1. AlCu2InSSe3 (space group No. 1): HSE theoretical largest spacing between adjacent energy levels near the Fermi level 1.633 eV, theoretical highest occupied to lowest unoccupied eigenvalue gap 1.633 eV
2. Al3Ca2Pd (space group No. 166), V_Ca^0, 24-atom cell, from the pure elements: HSE (remark: doubtful: it includes the strain energy of another functional's geometry) ΔE_f 1.94 eV
3. NiSi2Zr (space group No. 63): BLYP DOS near E_F (about ±0.4 eV) 0.252 states/eV per atom
4. Al2IrV (space group No. 225), (110) facet, 6.4 Å film: GGA-PBEsol DOS near E_F (about ±0.2 eV) 0.839 states/eV per atom, spin polarization P close to the Fermi level 52.83 %, maximum site-projected spin moment 2.101 μB, magnetocrystalline anisotropy energy (MAE, easy axis positive) -0.283 meV/atom, MAE per unit area of the film (positive for easy axis) -2.109 mJ/m², orbital magnetic moment of the most magnetic element 0.042 μB
5. lutetium oxysulfide (space group No. 164), V_O^0, 30-atom cell, from the pure elements: r²SCAN ΔE_f 6.78 eV
6. Al3HfPd4 (space group No. 166), Zr_Hf, 1 in 4: BEEF-vdW DOS near E_F (about ±0.4 eV) 0.485 states/eV per atom
7. Pt5Sc2Zn (space group No. 55), (100) facet, 5.6 Å film: HSEsol DOS near E_F (about ±0.2 eV) 0.331 states/eV per atom
8. CGa2Ti6 (space group No. 225): GGA-PBEsol DOS near E_F (about ±0.4 eV) 1.072 states/eV per atom, maximum site-projected spin moment 0.180 μB
9. TiSe2 (space group R-3m), sheet, 1 layer: optB88-vdW cleavage energy 0.33 J m-2
10. Ta2W, (001)-oriented slab, about 10 Å thick, with Nb for the outermost Ta: r²SCAN WF 3.81 eV
11. Al3Ca3Ge2Zn (space group No. 189): HISS theoretical band gap 0.00 eV
12. Ba2PdSr3 (space group No. 71), (100) facet, 8.8 Å film: SevenNet-0 (machine-learned potential) γ_surf 0.19 J m-2
13. vanadium dioxide (space group No. 87): GGA-PBEsol DOS near E_F (about ±0.4 eV) 0.468 states/eV per atom, spin polarization P close to the Fermi level 88.05 %, maximum site-projected spin moment 0.837 μB
14. Fe5Rh3 (space group No. 229): TM DOS near E_F (about ±0.4 eV) 0.680 states/eV per atom, spin polarization P close to the Fermi level -57.78 %, maximum site-projected spin moment 3.065 μB
15. InPd3 (space group No. 221), Ru_In, 1 in 8: r²SCAN (remark: doubtful) cell spin magnetic moment 2.867 μB
16. Au3LaSr (space group No. 63): WC (remark: doubtful: it includes the strain energy of another functional's geometry) ΔH_f -0.71 eV per atom